Calculated properties

Rb₃NaTe (Pm3̄m, cubic) / PBE / formation energy -0.50 eV per atom
Cs4Pb9 (I4mm) / PBE / formation energy -0.19 eV per atom
delafossite CuTaN₂, NM calculation / r2SCAN / formation energy -0.70 eV per atom
SrEuS₂ (R3̄m, rhombohedral) / r2SCAN / formation energy -2.45 eV per atom
CsAs₃O₄Cl₂ (C2, monoclinic) / r2SCANh / formation energy -1.41 eV per atom
Li₂MnI₄ (I4̄2m, tetragonal) / r2SCAN+U / formation energy -1.15 eV per atom
Rb₃I (Pm3̄m, cubic) / rev-vdW-DF2 / formation energy -0.57 eV per atom
Na5VO4F2 (P21/c) / r2SCAN / formation energy -2.51 eV per atom
Re₆MnFe (Cmcm, orthorhombic) / PBEsol / formation energy 0.08 eV per atom
LiLu3Co2C3 (Cccm), no spin / r2SCAN / formation energy -0.24 eV per atom
Al(OH)₂F·H₂O (Cmc2₁, orthorhombic) / r2SCAN+rVV10 / formation energy -1.91 eV per atom
Aurivillius-phase Bi₂NiO₂F₄ (I4/mmm, tetragonal) / r2SCAN / formation energy -2.04 eV per atom